Simulation summary

* gas-phase dissociative ionization e⁻ + SnHEt → SnEt + H⁺ + 2 e⁻: r²SCAN-D4//ωB97X-D3(BJ) (remark: not checked against measurements) Eth (thermochemical, 0 K) 16.15 eV
* gas-phase dissociative electron attachment e⁻ + SeMeBr → SeMe⁻ + Br: ωB97M-V//ωB97X-D3(BJ) (remark: not checked against measurements) Eth (thermochemical, 0 K) 0.43 eV
* the gas-phase dissociative ionization e⁻ + GeMeCl3 → GeMeCl2⁺ + Cl + 2 e⁻: PBE0-D3(BJ)//ωB97X-D3(BJ) (remark: not checked against measurements) Eth (thermochemical, 0 K) 11.64 eV
* gas-phase dissociative ionization e⁻ + BHMe2 → BMe2⁺ + H + 2 e⁻: r²SCAN-D4//ωB97X-D3(BJ) (remark: not checked against measurements) Eth (thermochemical, 0 K) 10.30 eV
* the gas-phase dissociative ionization e⁻ + RuHF3 → RuHF2 + F⁺ + 2 e⁻: CCSD(T)//ωB97X-D3(BJ) (remark: not checked against measurements; a ground state's spin is unsure) Eth (thermochemical, 0 K) 20.44 eV
* gas-phase dissociative electron attachment e⁻ + SiH3(NHtBu) → SiH3 + NHtBu⁻: ωB97M-V//ωB97X-D3(BJ) (remark: not checked against measurements) Eth (thermochemical, 0 K) 3.42 eV
* gas-phase EI fragmentation pathway PtOBr₂ + e⁻ → PtOBr + Br⁺ + 2e⁻: B2GP-PLYP-D3(BJ)//ωB97X-D3(BJ) (remark: not checked against measurements; includes a large, rough spin-orbit shift; a ground state's spin is unsure) Eth (thermochemical, 0 K) 13.55 eV
* electron-impact ion-pair formation from gas-phase CHF=CH giving CHFC⁺ and H⁻, parent molecule: 2-fluorovinyl radical: CCSD(T)//ωB97X-D3(BJ) (remark: not checked against measurements) Eth (thermochemical, 0 K) 14.36 eV
* the gas-phase dissociative electron attachment e⁻ + SnF2(NH2) → SnF2 + NH2⁻: PBE0-D3(BJ)//ωB97X-D3(BJ) (remark: not checked against measurements) Eth (thermochemical, 0 K) 0.54 eV
* the gas-phase ion-pair formation e⁻ + InCpMe → InMe⁺ + Cp⁻ + e⁻: r²SCAN-D4//ωB97X-D3(BJ) (remark: not checked against measurements) Eth (thermochemical, 0 K) 6.85 eV
* gas-phase dissociative ionization e⁻ + AlMe2(OH2) → AlMe(OH2) + CH3⁺ + 2 e⁻: PBE0-D3(BJ)//ωB97X-D3(BJ) (remark: not checked against measurements) Eth (thermochemical, 0 K) 12.18 eV
* gas-phase dissociative ionization e⁻ + Rh(MeCp)(C2H4) → Rh(C2H4) + MeCp⁺ + 2 e⁻: B2GP-PLYP-D3(BJ)//ωB97X-D3(BJ) (remark: not checked against measurements; a ground state's spin is unsure) Eth (thermochemical, 0 K) 11.42 eV
* gas-phase electron–BOCl₂ collision process yielding the BCl₂⁺ fragment ion, a neutral O atom and 2 free electrons: PBE0-D3(BJ)//ωB97X-D3(BJ) (remark: not checked against measurements) Eth (thermochemical, 0 K) 13.21 eV
* electron-impact cracking of FeF₂(CO)₂ gas to FeF₂(CO)⁺ + CO + 2e⁻: r²SCAN-D4//ωB97X-D3(BJ) (remark: not checked against measurements) Eth (thermochemical, 0 K) 10.26 eV
* gas-phase dissociative ionization e⁻ + AlMe2Cl → AlMeCl⁺ + CH3 + 2 e⁻: CCSD(T)//ωB97X-D3(BJ) (remark: not checked against measurements) Eth (thermochemical, 0 K) 10.49 eV
* the gas-phase dissociative ionization e⁻ + InEtCl → InCl + C2H5⁺ + 2 e⁻: B2GP-PLYP-D3(BJ)//ωB97X-D3(BJ) (remark: not checked against measurements) Eth (thermochemical, 0 K) 8.47 eV
* gas-phase dissociative electron attachment e⁻ + GeMe3(iPr) → GeMe3⁻ + iPr: ωB97M-V//ωB97X-D3(BJ) (remark: not checked against measurements) Eth (thermochemical, 0 K) 1.92 eV
* e + BBr₃(pyridine) → BBr₂(pyridine) + Br⁻ (dissociative attachment, gas phase), py: pyridine: B2GP-PLYP-D3(BJ)//ωB97X-D3(BJ) (remark: not checked against measurements; spin-contaminated) Eth (thermochemical, 0 K) -0.12 eV
* gas-phase ion-pair formation e⁻ + IrCp(cod) → IrCp⁻ + cod⁺ + e⁻, cod: 1,5-cyclooctadiene: r²SCAN-D4//ωB97X-D3(BJ) (remark: not checked against measurements) Eth (thermochemical, 0 K) 12.31 eV
* gas-phase electron–CClI₃ collision process yielding the CI₃⁺ fragment ion, a neutral Cl atom and 2 free electrons: PBE0-D3(BJ)//ωB97X-D3(BJ) Eth (thermochemical, 0 K) 10.20 eV
* gas-phase dissociative electron attachment e⁻ + 4-CF3C6H4NH2 → C6H6N⁻ (SMILES Nc1cc[c]cc1) + CF3, parent molecule: 4-(trifluoromethyl)aniline: r²SCAN-D4//ωB97X-D3(BJ) (remark: not checked against measurements) Eth (thermochemical, 0 K) 3.74 eV
* gas-phase dissociative ionization e⁻ + AlHMe → AlH⁺ + CH3 + 2 e⁻: ωB97M-V//ωB97X-D3(BJ) (remark: not checked against measurements) Eth (thermochemical, 0 K) 10.04 eV
* gas-phase ion-pair dissociation e⁻ + MoCl₂Br₂ → MoClBr₂⁺ + Cl⁻ + e⁻: ωB97M-V//ωB97X-D3(BJ) (remark: not checked against measurements) Eth (thermochemical, 0 K) 8.66 eV
* gas-phase electron–MoF₅(OH) collision process yielding the MoF₄(OH)⁺ fragment ion, a neutral F atom and 2 free electrons: CCSD(T)//ωB97X-D3(BJ) (remark: not checked against measurements; some of this molecule's thresholds have a large triples correction; a structure keeps a stray imaginary mode) Eth (thermochemical, 0 K) 13.05 eV